Simulation summary

Ti4Ta2C5 (C2/m) / r2SCAN / Wulff shape elongation 1.01 / ECS flatness 1 / dominant facet family's share of the equilibrium crystal shape (ECS) area 65 % / mean surface energy of the equilibrium morphology 2.151 J/m² / 5 nm particle formation energy -0.735 eV/atom / ECS sphericity 0.82
VSbO4 (I41md) / r2SCAN / mean atomic volume 11.0 Å^3/atom
YMoB4 (Pbam), (041) surface / the study of adsorption in HSE06 (starting from r²SCAN's structures) / oxygen adsorption energy calculated with the HSE06 hybrid functional -1.76 eV / sulfur adsorption energy calculated with the HSE06 hybrid functional -2.51 eV / ΔΔE_ads(O − S) from HSE06 hybrid DFT 0.757 eV
cubic antiperovskite Ni3ZnN / r2SCAN / G-modulus 77 GPa / E 206 GPa
Zn3(AsO4)2 (P21/c) / r2SCAN / density 4.56 g/cm^3 / energy above the convex hull of competing phases 6 meV/atom / cohesive energy (E_coh) 4.01 eV/atom; vs experiment: Zn3(AsO4)2 (phase not stated): density 4.913 g/cm³ (288 K)
(001) HfZr2O surface (C2/c), slab: large / r2SCAN / F adsorption energy (r2SCAN) -2.90 eV
Pb2Mn3O8 (R-3m) / r²SCAN+rVV10 / E_form -1.81 eV/atom
hexagonal Na3Sb (P63/mmc) / HSE06 / calculated Eg 1.05 eV; vs experiment: band gap 1.1 eV (α)
ErFeIr (Imma) / r2SCAN / mean atomic volume 16.9 Å^3/atom
Cu2HgSiS4 (I-42m) / r²SCAN+rVV10 / magnetic moment 0.00 Bohr magnetons per atom
LaCoSi (P4/nmm) / rev-vdW-DF2 (remark: the magnetic order is undecided) / magnetic moment 0.00 Bohr magnetons per atom
Nd5Co2O12 (C2/m) / r2SCAN / E_form -2.77 eV/atom
quaternary Heusler MnFeCoGa (F-43m) / r2SCAN / density 8.20 g/cm^3 / energy above the convex hull of competing phases 161 meV/atom / cohesive energy (E_coh) 3.94 eV/atom / density of states at the Fermi level 0.44 per eV per atom
Ga4GeSb2Te (I-42m), (102) surface / the study of adsorption in HSE06+D4 (starting from r²SCAN's structures) (remark: at this coverage) / E_ads(H) from HSE06+D4 0.10 eV
KMgAsO4 (P21) / r2SCAN / density 3.07 g/cm^3 / energy above the convex hull of competing phases 23 meV/atom / cohesive energy (E_coh) 4.53 eV/atom
Pt4Si (P4/nmm) / r2SCAN / G-modulus 72 GPa / E 197 GPa